First-principles data

formula	symmetry	system	method	remark	result	measured
KPt2S3	R-3m	-	PBEsol	doubtful	⟨ε∞⟩ 8.476; directionally averaged long-wavelength refractive index 2.911	-
cubic CdS	F-43m	under biaxial strain of -0.5% in the (001) plane	r²SCAN+D3(BJ)	-	computed Eg 1.5 eV	unstrained CdS (zincblende, F-43m): band gap = 2.4 eV (300 K, direct)
Na2TaNbO6	P4/mmm	-	HSE06@PBE	-	computed Eg 3.6 eV	-
MoV3S8	C2/m	-	LDA	-	V/N 15 A^3/atom	-